DFT results

Task: estimate the r²SCAN+rVV10 result for the etch step Cl(g) → Cl (on its neighbour Si), with none of the surface's bonds parted (the first reaction of Cl• near the Si-Si back bond of (*Si)2(*SiCl)SiCl; doped with As; As in place of a subsurface Si, two bonds from the site) on Si(100)-(2×1), with one Cl on each dimer atom (1.18 nm² cell) (remark: not checked against measurements; without the halogen atom's spin-orbit coupling).
Answer: adsorption energy before reaction (negative if bound) -0.79 eV

Task: estimate the optB86b-vdW result for a parallel bilayer of CdCl2 on ZrSe2 midway between AbC AbC and AbC BcA stacking (sites lettered from the bottom, anions in capitals, strained to a common lattice) (remark: not checked against measurements; sensitive to the choice of valence shells).
Answer: energy relative to AbC AbC stacking 18.73 meV per unit cell and interlayer spacing between the facing atomic planes 3.166 Å